Calculated properties

| Crystal | Space group | Theory | Remark | Result |
|---|---|---|---|---|
| CoPt2Mo | P4/mmm | PBEsol | - | formation energy -0.19 eV per atom |
| AlInO3 | R32 | r2SCAN | doubtful | hole mass (harmonic mean over directions) 1.748 m_e |
| ordered In0.75Ga0.25 | Pm-3m | WC | - | volume 23.5 Å³ per atom |
| W2VTa3C3 | P3m1 | rev-vdW-DF2 | - | volume 12.8 Å³ per atom |
| NiVTi | I4mm | r2SCAN | - | volume 13.3 Å³ per atom |
| ordered ZrS1.5Se0.5 | Pm | rev-vdW-DF2 | - | volume 23.3 Å³ per atom |
| Sr2GeO4 | P21/m | AM05 | - | volume 15.9 Å³ per atom |
| Pt3RhMo4 | Amm2 | r2SCAN | - | volume 15.0 Å³ per atom |